compound; symmetry; case; measured; method; remark; result
Cs2HfF6; No. 225; -; -; PET-MAD-S 1.6 (machine-learned potential); -; lowest optical phonon frequency at Γ (imaginary shown as negative) 28.37 cm^-1
YZn2Ge; No. 123; biaxial ε∥ = +0.8%, (001) plane; -; HSE06; -; lowest optical phonon frequency at Γ (imaginary shown as negative) 60.83 cm^-1
Fe5As; No. 65; -; -; PBEsol; -; lowest optical phonon frequency at Γ (imaginary shown as negative) 97.71 cm^-1
In4As3P; Cm; -; -; GFN1-xTB (tight binding); -; lowest optical phonon frequency at Γ (imaginary shown as negative) 16.32 cm^-1
ordered K0.5Na0.5CuSe; No. 164; -; -; PET-OMAD-S+D3(BJ) (machine-learned potential); -; lowest optical phonon frequency at Γ (imaginary shown as negative) 61.01 cm^-1
AgAuBr2Cl2; No. 2; biaxial ε∥ = -1.5%, (001) plane; -; PET-MAD-S 1.6+D3(BJ) (machine-learned potential); -; lowest optical phonon frequency at Γ (imaginary shown as negative) 28.13 cm^-1
Cd4MnSe2Te3; No. 44; -; -; PET-OMat-S (machine-learned potential); not the ground state; lowest optical phonon frequency at Γ (imaginary shown as negative) 29.07 cm^-1
NaAlAsH; No. 186; -; -; r2SCAN; -; "lowest optical phonon frequency at Γ (imaginary shown as negative) 60.06 cm^-1; average high-frequency dielectric constant 5.742; zero-frequency electronic refractive index (directional average) 2.396; ne − no -0.444"
Bi2Te3; No. 167; -; -; r2SCAN; -; lowest optical phonon frequency at Γ (imaginary shown as negative) 14.16 cm^-1
ordered In0.5Al0.5As0.75Sb0.25; No. 160; uniaxially strained by +3% along [1-100]; -; PET-OMat-S (machine-learned potential); -; lowest optical phonon frequency at Γ (imaginary shown as negative) 21.04 cm^-1
La2Zr2O7; No. 12; -; La2Zr2O7 (pyrochlore, Fd-3m): thermal conductivity 1.6 W/(m K) (approximate); PBEsol; -; "lowest optical phonon frequency at Γ (imaginary shown as negative) 82.93 cm^-1; average κL at 300 K 5.080 W/(m·K); orientation-averaged phonon thermal conductivity at 300 K for isotopically pure material 5.087 W/(m·K)"
PbGe7; No. 146; -; -; r2SCAN; "metallic, and in good metals electrons carry most of the heat; the lattice part leaves out scattering by electrons, so may be too high"; "lowest optical phonon frequency at Γ (imaginary shown as negative) 49.36 cm^-1; average κL at 300 K 3.145 W/(m·K); κL along the c axis at 300 K 3.093 W/(m·K); orientation-averaged phonon thermal conductivity at 300 K for isotopically pure material 3.220 W/(m·K)"
stannite Ag2ZnSnS4; -; -; -; PBEsol; -; lowest optical phonon frequency at Γ (imaginary shown as negative) 44.37 cm^-1
NaAg2ScCl6; No. 148; under uniaxial strain of +2% in the [1-100] direction, other dimensions fixed; -; r2SCAN; -; "lowest optical phonon frequency at Γ (imaginary shown as negative) 31.80 cm^-1; average high-frequency dielectric constant 3.398; zero-frequency electronic refractive index (directional average) 1.843"
TiVNb2N2; No. 44; -; -; PBEsol; -; lowest optical phonon frequency at Γ (imaginary shown as negative) 157.4 cm^-1
HgTe; P42/mnm; +0.5% biaxial strain in the (001) plane; -; Stillinger-Weber (force field); -; lowest optical phonon frequency at Γ (imaginary shown as negative) 16.42 cm^-1
Ba2TeI2; No. 166; -; -; optB88-vdW; -; lowest optical phonon frequency at Γ (imaginary shown as negative) 40.26 cm^-1
ordered HgSe0.5Te0.5; No. 160; biaxial ε∥ = +4.5%, (11-20) plane; -; PBEsol; -; lowest optical phonon frequency at Γ (imaginary shown as negative) 20.48 cm^-1
ordered Cs0.25K0.25Rb0.5LiTe; No. 107; biaxial ε∥ = +1.5%, (001) plane; -; r2SCAN; -; "lowest optical phonon frequency at Γ (imaginary shown as negative) 52.35 cm^-1; average high-frequency dielectric constant 4.122; zero-frequency electronic refractive index (directional average) 2.030; ne − no -0.077"
Hf2N2Te; No. 194; -; -; PBEsol; -; lowest optical phonon frequency at Γ (imaginary shown as negative) 50.34 cm^-1
C3IN; P21/m; at 6 GPa; -; LDA; -; lowest optical phonon frequency at Γ (imaginary shown as negative) 63.87 cm^-1
Ga3AlSb3N; No. 25; -; -; PET-OMat-S (machine-learned potential); -; lowest optical phonon frequency at Γ (imaginary shown as negative) 46.91 cm^-1
HfZrPb; No. 129; -; -; r2SCAN; -; lowest optical phonon frequency at Γ (imaginary shown as negative) 57.15 cm^-1
Mg2Zr3O8; C2/m; -; -; HSE06; -; lowest optical phonon frequency at Γ (imaginary shown as negative) 99.28 cm^-1